{"compound": "bare Pt(111) versus amorphous SiO2 with 4.1 OH per nm²", "system": "initial uptake of bis(ethylbenzene)molybdenum with no inhibitor, precursor at 10 Pa", "method": "transition-state theory on rev-vdW-DF2//r2SCAN+rVV10 (no better than guessing on published processes)", "remark": "this method missed its lab check on sticking probabilities; first steps on ideal surfaces, not a film's selectivity; one patch of a glass that a learned potential made; the limits are for a further step that takes 1 s or no time; the slab has a lower form; this approach missed its lab check on selectivity; uptake on Pt(111) may be too high; uptake on SiO2 is rough", "lower limit of log10 of the uptake-rate ratio Pt(111)/SiO₂ at 150 °C": 6.5, "lower limit of log10 of the uptake-rate ratio Pt(111)/SiO₂ at 250 °C": 6.4, "lower limit of log10 of the uptake-rate ratio Pt(111)/SiO₂ at 350 °C": 6.3, "log10(uptake rate on Pt(111) / uptake rate on SiO₂) at 150 °C, upper limit": 8.9, "log10(uptake rate on Pt(111) / uptake rate on SiO₂) at 250 °C, upper limit": 10.9, "log10(uptake rate on Pt(111) / uptake rate on SiO₂) at 350 °C, upper limit": 12.3}